Formula & Space group & Case & Functional & Remark & Result \\
\hline
one additional Rh atom in an amorphous SiOₓ network with x = 1.5 & - & charge state q = 0, lowest-energy site per supercell, averaged over supercells & r²SCAN+rVV10 on r²SCAN geometries & not checked against measurements; the glass is a bond-switching model; the glass settled further in some cells & solution energy (against bulk Rh) 1.38 eV; solution energy (against a free Rh atom) -4.41 eV \\
Ta$_{5}$N$_{6}$ & P6$_{3}$/mcm & V_N–O complex, 5 Ta and 1 N around the O atom, energy to form the vacancy counted, O$_{2}$ gas as the O source, removed N placed in a pure N reservoir & RPBE on rescaled r²SCAN geometries & not checked against measurements; the real crystal is probably full of vacancies, unlike this ideal one & solution energy (without zero-point energy) -1.13 eV; solution energy (with zero-point energy from r2SCAN) -1.10 eV \\
an extra Mo atom in amorphous SrTiO3 & - & charge +3, Fermi level at mid-gap, mean over cells' lowest sites & HSE06 on r²SCAN geometries & not checked against measurements; a learned potential made the glass & solution energy (against a free Mo atom) -6.07 eV \\
additional cobalt atom in the amorphous Hf$_{2}$Si$_{2}$O$_{5}$N$_{2}$ matrix & - & charge q = -1, E$_{F}$ − E$_{VBM}$ = E$_{g}$/2, mean of the per-cell minimum-energy sites & r2SCAN & not checked against measurements; a learned potential made the glass & solution energy (against bulk Co) 2.69 eV; solution energy (against a free Co atom) -1.94 eV \\
an extra Ir atom in amorphous SiO2 of ordinary density, built by bond switching & - & charge +1, Fermi level at mid-gap, mean over cells' lowest sites & DD-PBE0 on r²SCAN geometries & not checked against measurements; the glass is a bond-switching model & solution energy (against a free Ir atom) -1.33 eV \\
additional zinc atom in the amorphous GeO$_{2}$ matrix & - & charge q = +2, E$_{F}$ − E$_{VBM}$ = E$_{g}$/2, mean of the per-cell minimum-energy sites & PBEsol on r²SCAN geometries & not checked against measurements; a learned potential made the glass & solution energy (against bulk Zn) -0.66 eV; solution energy (against a free Zn atom) -2.24 eV \\
molybdenum hemicarbide & Pbcn & Bi-on-Mo substitution (BiMo), chemical potentials bounded by the elemental phases or spontaneous vacancy formation, competing compounds not considered & optB86b-vdW on r²SCAN geometries & not checked against measurements & solution energy (Mo-rich, Bi from bulk Bi) 5.22 eV; solution energy (C-rich, Bi from bulk Bi) 4.95 eV \\
zirconium disilicide & Cmcm & Bi-on-Si substitution (BiSi), most stable of the symmetry-inequivalent sites, chemical-potential limits from the pure elements or the onset of spontaneous vacancies, other compounds neglected & RPBE on r²SCAN geometries & not checked against measurements & solution energy (Zr-rich, Bi from bulk Bi) 1.09 eV; solution energy (Si-rich, Bi from bulk Bi) 1.92 eV \\